According to OFR2, calcium ruthenium bismuth oxide (CaRuBi2O8) [P2/m] has an average DOS within approximately ±0.4 eV of the Fermi level of 0.454 states/eV per atom.

At the DFT (r2SCAN) level, a neutral ruthenium vacancy (V_Ru) (14-fold site) in Ru3GeSi2 [P4/mmm] (24-atom supercell, referenced to the pure elements) shows an E_f of 1.98 eV.

At the DFT-PBEsol level, scandium iridium oxide (ScIrO4) [P21/c] (remark: without LO-TO splitting) shows a highest optical phonon frequency at Γ of 703 cm^-1.

At the hybrid DFT (HSE06) level, the (101) surface of MnFe4Ni5 [P4/m] (8.9 Å film) shows an average DOS within approximately ±0.2 eV of the Fermi level of 0.228 states/eV per atom, a spin polarization ratio near the Fermi energy of -3.75 % and a maximum site-projected spin moment of 4.010 Bohr magnetons.

According to optPBE-vdW, the (001) surface of Sc3PdGe3 [C2/m] (12.3 Å film) has a work function Φ of 3.82 eV.

According to hybrid DFT (HSE06), Zr2CoSi [Pmc21] has an average DOS within approximately ±0.2 eV of the Fermi level of 0.631 states/eV per atom.

At the HSEsol level, the (11-20) facet of intermetallic Ta3W3Mo [R3m] (11.3 Å thin film) shows a calculated band gap of 0.00 eV.

At the BEEF-vdW level, a (100)-oriented slab of intermetallic TiMo2Al2 (around 10 Å in thickness, indices relative to the ordered structure's axes) shows a work function Φ of 4.45 eV.

According to DFT (r2SCAN), a molybdenum-on-tungsten substitution (Mo_W) in cation-ordered wurtzite WZn3N4 (site fraction 1/4) has a length of lattice vector a of 6.511 Å, a length of lattice vector b of 5.632 Å, a lattice parameter c of 5.305 Å, a mean distance between the dopant and its 4 nearest neighbours of 1.867 Å and a change in average atomic volume of -0.165 %.

According to hybrid DFT (HSE06), Zr substituting for Hf (18-fold site) in Hf2Ni12P7 [P-6] (1 in 4) has an average DOS within approximately ±0.4 eV of the Fermi level of 0.262 states/eV per atom.

According to DFT (r2SCAN), titanium thallium tin carbide (Ti6TlSnC2) [Fm-3m] has a calculated band gap of 0.00 eV.

According to hybrid DFT (HSE06), the (100) surface of TaP [I41md] (5.0 Å film) (remark: doubtful: it includes the strain energy of another functional's geometry) has an E_surf of 3.12 J/m2.

According to DFT-PBEsol, a bismuth-on-tin substitution (Bi_Sn) (site 1 of 3) in intermetallic Ca2IrPd3Sn4 [P-4m2] (site fraction 1/16) has an average DOS within approximately ±0.4 eV of the Fermi level of 0.465 states/eV per atom.

At the r²SCAN+rVV10 level, a neutral calcium vacancy (V_Ca) (site 5 of 5) in calcium manganese phosphide (Ca5MnP4) [Cm] (30-atom supercell, referenced to the pure elements) (remark: not the ground state) shows an E_f of 3.66 eV.

At the DFT (LDA) level, a platinum-on-palladium substitution (Pt_Pd) (8-fold site) in intermetallic Pd4CuIn3 [P4/mmm] (site fraction 1/16) shows an average DOS within approximately ±0.4 eV of the Fermi level of 0.352 states/eV per atom.

At the DFT-PBEsol level, the (10-10) facet of intermetallic Sc4PdCu2Ga [R-3m] (6.6 Å thin film) shows a work function Φ of 3.43 eV.